DFT results

PbTi2SnO6 [Amm2, orthorhombic], +1.2% biaxial strain in the (001) plane; r²SCAN; lowest zone-centre optic mode frequency (negative when imaginary): 59.64 cm⁻¹; one-third of the trace of the high-frequency dielectric tensor: 5.958; long-wavelength refractive index n_∞ averaged over polarisation directions: 2.441
HfMoSi [P-62m]; PET-OMAD-S (machine-learned potential); lowest zone-centre optic mode frequency (negative when imaginary): 90.47 cm⁻¹